DFT results

When the oxidative addition reaction RuCl4 + N2H4 → Ru(NH2)2Cl4 in the gas phase is calculated with ωB97X-D3(BJ) (remark: a ground state's spin is unsure), the Hirshfeld charge on the Ru in the first reactant is 0.51 e. When the gas-phase oxidative addition Ru(Me-amd)2(CO) + Si2H6 → Ru(Me-amd)2(SiH3)2(CO) (Me-amd: N,N'-dimethylacetamidinate) is calculated with ωB97X-D3(BJ), the Hirshfeld charge on the Ru in the first reactant is 0.47 e, the Si-Si distance (reacting bond in the second reactant) is 2.33 Å, the Si-Si Mayer bond order (reacting bond in the second reactant) is 0.95 and the Hirshfeld charge on the Si at the reaction site in the second reactant is 0.2 e.